{"compound": "TiMo7", "space_group": "Cmmm", "method": "GGA-PBEsol", "average volume per atom [A^3/atom]": 15.4}
{"compound": "Fe2Pt2PdMn2Ni", "space_group": "C2/m", "method": "PET-OMat-S (machine-learned potential)", "bulk modulus B_0 [GPa]": 121}
{"compound": "SrNi2Sb2", "space_group": "I4/mmm", "method": "r2SCAN meta-GGA", "ΔE_f [eV per atom]": -0.58}
{"compound": "NiAgCu6", "space_group": "Pmm2", "system": "biaxial ε_∥ = -1%, (010) plane", "method": "r2SCAN meta-GGA", "longest center-to-vertex distance in the Ni coordination polyhedron [Å]": 2.587, "lattice strain perpendicular to the (010) planes [%]": 0.729}